{"formula": "I-42d CdSiAs2 (101)/I-42d ZnSnP2 (101), coincidence cell 2", "xc": "r2SCAN+rVV10 with HSE06 band edges", "remark": "not checked against measurements", "valence-band offset (CdSiAs2 minus ZnSnP2) [eV]": 0.20, "conduction-band offset (CdSiAs2 minus ZnSnP2) [eV]": -0.07}
{"formula": "R-3m Ba3Nb2O8 (0001)/Fm-3m ZrO2 (111)", "xc": "r2SCAN+rVV10 with HSE06 band edges", "valence-band offset (Ba3Nb2O8 minus ZrO2) [eV]": -0.89, "conduction-band offset (Ba3Nb2O8 minus ZrO2) [eV]": 0.30}